Compound & Space group & Method & Remark & ΔEf [eV/atom] \\
\hline
WCr3Al2C2 & P3m1 & PET-OMat-S (machine-learned potential) & - & -0.16 \\
Sc2NiGa & P4/mmm & r²SCAN+rVV10 & - & -0.60 \\
Fe3Co4PdB8 & P1 & PET-OMat-S (machine-learned potential) & - & -0.27 \\
Mo3Al2C & P4132 & r²SCAN+D3(BJ)-ATM & - & -0.22 \\
TiTaB3 & Cmcm & optB88-vdW & doubtful: it includes the strain energy of another functional's geometry & -0.97 \\
Ta4AlSi & I422 & hybrid DFT (HSE06) & doubtful: it includes the strain energy of another functional's geometry & -0.47 \\
ordered BeSi0.75Ge0.25P0.5Sb0.5As & P1 & SOGGA11 & doubtful: it includes the strain energy of another functional's geometry & -0.16 \\
Ag2TlAsS4 & I222 & DFT (LDA) & - & -0.19 \\